{"formula": "adsorbed N2 on the distorted bare c-TaN(100) surface", "case": "0.65 intact molecules per nm²", "xc": "RPBE", "remark": "the thin slab distorts; the surface is metastable, as it has a lower form", "closest bonding distance of adsorbate N to surface Ta [Å]": 2.03}